Formula & Space group & Case & Theory & Remark & Isotropic ²⁹Si hyperfine coupling a [MHz] & Axial ²⁹Si hyperfine coupling b (A∥ = a + 2b) [MHz] \\
\hline
4H-carborundum & - & $\mathrm{Nb_{Si}}$, 4H polytype, charge -1, spin 1, on the quasi-cubic site of Si, about C3v symmetry, nucleus: Si with 4 C at 1.85 to 1.91 Å, 3.3 Å from the atom with the most spin, mean of 3 alike & HSE06 hybrid DFT & the isotropic part lacks core polarization & -22.8 & -0.75 \\
diamond cubic elemental silicon & Fd-3m & $\mathrm{Te_{Si}}$-$\mathrm{Te_{Si}}$ complex, charge +1, spin 1/2, about C3v symmetry, nucleus: Si with 3 Si at 2.33 to 2.34 Å and 1 Te at 2.57 Å, with the most spin, mean of 3 alike & DD-PBE0 on HSE06 geometries & probably depends on the cell's size; the isotropic part lacks core polarization & -8.17 & -8.70 \\